Within r2SCAN+rVV10 shifted to the HSE06 gap, ThBaLi2Br8 [#10] is found to have a n (λ = 589 nm, E at 45° to a) of 1.83, a refractive index along the b axis at 589 nm of 1.85 and a refractive index at 589 nm at 39° to the c axis of 1.89.

Within r2SCAN+rVV10, IrBa [#194] is found to have a magnetic polarization J of 0.14 T and a spin polarisation at the Fermi level of -26 %.

Th2CP [#166] was studied in DFT (r2SCAN), where its ⟨V_Bader⟩(Th) equals 21.8 Å^3, its ⟨V_Bader⟩(C) equals 18.9 Å^3 and its ⟨V_Bader⟩(P) equals 26.7 Å^3.

C6H5OF [#4] was studied in r2SCAN+SOC, where its hole-band spin splitting equals 0.00 meV and its CB spin splitting equals 0.00 meV.

Within DFT (r2SCAN), LiYb2Cl5 [C2/c] is found to have a G-modulus of 17.6 GPa, an elastic modulus of 46.1 GPa, a Poisson coefficient of 0.31, a ρ of 5.05 g cm⁻³, a bulk modulus of elasticity of 39.5 GPa and a universal anisotropy index A^U of 0.40.

Within r2SCAN+rVV10, CoPtTe4 [P2/m] is found to have a PDOS(E_F) of cobalt 3d orbitals per eV per atom of Co of 0.26, a PDOS(E_F) of platinum 5d orbitals per eV per atom of Pt of 0.081, a PDOS(E_F) of tellurium 5s orbitals per eV per atom of Te of 0.009 and a PDOS(E_F) of tellurium 5p orbitals per eV per atom of Te of 0.30.

SnAlBa2Te5 [#36] was studied in r2SCAN+rVV10, where its bulk resistivity times mean free path along the axis where the product is largest equals 339 ×10⁻¹⁶ Ω m².

Within DFT (r2SCAN), Hf5Ge2Si2 [#64] is found to have a DOS at the Fermi level of 0.58 per eV per atom.